DFT results

monoclinic Hg₂SiF₅ in Cm | G0W0@r²SCAN | width of the occupied bands in r²SCAN-based single-shot GW: 9.53 eV